Calculated properties

sodium chloride (NaCl), (1 1 0) surface, 10.0 Å film by HSE06@PBE => conduction band minimum below the vacuum level 1.74 eV [experimental value: NaCl (rock salt, Fm-3m): electron affinity 0.5 eV (single crystal, from lowering of Na work function at Na colloids in NaCl, photoconductivity versus photoemission threshold)]
alumina (Al₂O₃) in R3m, neutral missing aluminum atom (V_Al) (5-fold site), 35-atom cell by r²SCAN => mean outward displacement of first-shell atoms from the defect site 0.056 Å, maximum atomic displacement in the host lattice 0.263 Å
InScO₃ (0001) in R-3, 18.9 Å film by DFT-LDA => calculated E_g 3.05 eV
ordered SnSe₀.₅S₁.₅ in P-3m1 by PBE+D3(BJ) => mean atomic volume 23.4 Å³/atom